Simulation summary

According to hybrid DFT (HSE06), an O vacancy with added 2 H near the interface of amorphous Al2O3 on amorphous In3GaZn2O8 (2.6 Å into the amorphous In3GaZn2O8 from interface 1) (remark: one site in one model; the passivant doesn't stay bonded at the defect; includes a wider rearrangement of the stack; not checked against measurements) has an E_b (positive = bound) vs. 2 isolated interstitial H atoms 5.3 Å into a-In3GaZn2O8, E_F at the CBM of a-In3GaZn2O8 of -1.58 eV.